Computed values

## monoclinic CuIrRu8Ni6 (space group C2/m, no. 12)
PET-OMat-S (machine-learned potential) results
V/N: 13 Å³ per atom

## monoclinic SrIrZnO5 (space group C2/c, no. 15), neutral O vacancy defect (VO) (site 1 of 3), 32-atom cell
DFT (PBEsol) results
average DOS within approximately ±0.4 eV of the Fermi level: 0.574 states/eV per atom
near-EF spin polarization: 2.16 %
total spin magnetic moment of the cell: 0.283 μB
largest atomic spin magnetic moment: 0.349 μB

## tetragonal SrTiO3 (space group I4/mcm), Ir substituting for Ti, 1 in 8
r2SCAN meta-GGA results
cell length a: 5.515 Å
unit cell dimension c: 7.859 Å
average bond length at the dopant site (6 nearest neighbors): 1.982 Å
relative change in volume per atom: 0.287 %

## orthorhombic NbAu (space group Cmme, no. 67)
SevenNet-l3i5 (machine-learned potential) results
remark: doubtful: it relaxed to a cell whose proportions differ from the given one's by over 8%
K0: 174 GPa

## Ti2Ni2CuAl5 (space group P4/mbm)
r2SCAN meta-GGA results
V/N: 14 Å³ per atom

## hexagonal MoIr6Rh (space group P-6m2, no. 187), neutral Ir vacancy defect (VIr) (site 1 of 2), 24-atom cell
HSE06 hybrid DFT results
average DOS within approximately ±0.4 eV of the Fermi level: 0.729 states/eV per atom

## Au8InSn2 (space group C2/m), (001) surface, 19.3 Å film
DFT (PBEsol) results
remark: doubtful: the cells may differ in a second way, such as a distortion that only some of them made, so their differences needn't come from the stated change
vacuum work function: 4.6 eV

## hexagonal Mg6Y6PdPtAg2Al2 (space group P-6, no. 174)
HSE06 hybrid DFT results
calculated band gap Eg: 0.0 eV

## delta-Al3Ni2 (space group P-3m1, no. 164), Hg substitutional on Al (HgAl) (11-fold site), 1 in 18
r2SCAN meta-GGA results
average DOS within approximately ±0.4 eV of the Fermi level: 0.293 states/eV per atom

## orthorhombic Sn2Ge3Si3 (space group Amm2, no. 38), As substitutional on Sn (AsSn), 1 in 8
optB88-vdW results
remark: doubtful: it includes the strain energy of another functional's geometry
ΔE_sub: 0.3 eV

## cristobalite-type germanium(IV) oxide (space group P41212, no. 92), Pd substitutional on Ge (PdGe), 1 in 8
N12 results
remark: doubtful: it includes the strain energy of another functional's geometry
ΔE_sub: 7.1 eV

## rhombohedral V3Mo2 (space group R-3m, no. 166), (11-20)-oriented surface, 8.5 Å film
r2SCAN meta-GGA results
vacuum work function: 4.7 eV

## orthorhombic Ba3In2Ge2 (space group Immm, no. 71), (100)-oriented surface, 6.7 Å film
HSE06 hybrid DFT results
calculated band gap Eg: 0.0 eV

## CaRhSi (space group P4/nmm)
PBEsol+DMFT results
largest long-lived d-shell local moment in the paramagnetic state: 0.000 μB
maximum short-time (τ = 0) d-shell moment: 1.133 μB
quasiparticle mass enhancement 1/Z: 1.025

## rhombohedral TlCoF6 (space group R-3, no. 148)
DFT (PBEsol) results
average DOS within approximately ±0.4 eV of the Fermi level: 0.487 states/eV per atom
near-EF spin polarization: -90.98 %
largest atomic spin magnetic moment: 3.053 μB

## MgZn2Te3 (space group Cc)
DFT (PBEsol) results
V/N: 30 Å³ per atom

## monoclinic TaNb3AsP3 (space group C2, no. 5), Se substitutional on P (SeP) (next to 4 Nb and 2 Ta), 8.33% Se
DFT (PBEsol) results
calculated energy gap between occupied and unoccupied states: 0.000 eV

## Ga8Te3Se5, atomically thin sheet
r2SCAN meta-GGA results
cell length a: 3.900 Å
b lattice parameter: 13.46 Å
thickness excluding van der Waals radii: 4.953 Å

## trigonal HgBi2 (space group P-3m1, no. 164), (10-10)-oriented surface, 3.9 Å film
DFT (PBEsol) results
average DOS within approximately ±0.2 eV of the Fermi level: 0.379 states/eV per atom

## tetragonal Ta3W4 (space group I4/mmm, no. 139), (001)-oriented surface, 11.3 Å film
HSE12 results
calculated band gap Eg: 0.0 eV

## triclinic In3AsS3 (space group P1, no. 1)
r2SCAN+D3(BJ) results
calculated widest band gap in the vicinity of the Fermi level: 0.775 eV
calculated energy gap between occupied and unoccupied states: 0.775 eV

## rhombohedral GdNi3PdIn (space group R3m, no. 160)
DFT (PBEsol) results
net magnetization: 1.2 μ_B/atom

## trigonal Hf6VSb2 (space group P31m, no. 157), neutral Hf vacancy defect (Va_Hf) (14-fold site), 27-atom cell, from the pure elements
DFT (PBEsol) results
formation energy: 1.1 eV

## V3W2Mo3 (space group Immm)
r2SCAN meta-GGA results
V/N: 15 Å³ per atom